Simulation summary

Task: estimate the SevenNet-l3i5+D3(BJ) (machine-learned potential) result for Pt substituting for Al (site 4 of 4) in kyanite (Al2SiO5) (space group P-1) (1 in 8).
Answer: substitution energy 8.4 eV

Task: estimate the MACE-MPA-0 (machine-learned potential) result for V4FeGe3 (space group I4/mcm) (remark: without LO-TO splitting).
Answer: highest zone-center phonon frequency 350 cm-1

Q: What does HSE06 hybrid DFT give for Co3CuAl2 (space group P4mm)?
A: The density of states within about 0.2 eV of the Fermi level is 0.330 states/eV per atom, the spin polarisation near the Fermi level is -30.04 % and the largest spin moment on one atom is 1.800 μB.

Q: What does GGA-PBEsol give for a Hf-on-In substitution (site 1 of 2) in super-Cmcm InSb (site fraction 1/12)?
A: The substitution energy is -0.2 eV.

Task: estimate the r2SCAN meta-GGA result for Mg2ZnO3 (010) (space group Cmmm) (thickness t = 19.1 Å).
Answer: electron affinity 2.3 eV

Q: What does GGA-PBEsol give for a neutral Au-site vacancy (site 1 of 2) in MgAu6Ag (space group P-6m2) (24-atom cell, μi = μi(pure element)) (remark: doubtful)?
A: The formation energy is 0.7 eV.

Task: estimate the r2SCAN meta-GGA result for the (110) surface of RbAg3Se2 (space group C2/m) (8.3 Å film).
Answer: ionization energy 4.3 eV

Q: What does r2SCAN meta-GGA give for Bi substituting for S (site 1 of 3) in BeLa3AlS7 (space group P63) (1 in 28)?
A: The lattice constant a is 10.25 Å, the lattice constant c is 6.060 Å, the mean distance from the doped site to its nearest neighbour is 2.389 Å and the change in volume per atom is 2.169 %.